Calculated properties

MoNi (P4/mmm, tetragonal) by MACE-MPA-0 (machine-learned potential) → bulk modulus B0 239 GPa
Fe2SbO5 (I41/amd, tetragonal) by SCAN → magnetization M 0.00 Bohr magnetons per atom